DFT results

According to DFT-HSE06, the NaSO4(001) surface in P-1, #2 (17.3-Å-thick slab) has a surface energy of 0.21 J/m2.
According to DFT-HSE06, a neutral Sc interstitial in Sc5In2Al in I4/mmm (32-atom cell, from the pure elements) (remark: doubtful: it includes the strain energy of another functional's geometry) has a ΔE_f of 1.88 eV.
According to DFT (LDA), Cd_Zn in Mg5Ag2Zn in Pbam, #55 (substituted fraction x = 1/4) has a DOS within ~0.4 eV of E_F of 0.283 states/eV per atom.
According to DFT-r2SCAN, Ge_Al in In2Al in C2/c, #15 (substituted fraction x = 1/8) has a unit-cell parameter a of 9.052 Å, a lattice constant b of 7.038 Å, a c-axis lattice parameter of 5.691 Å, an average bond length at the dopant site (10 nearest neighbors) of 3.004 Å and a relative change in volume per atom of 0.602 %.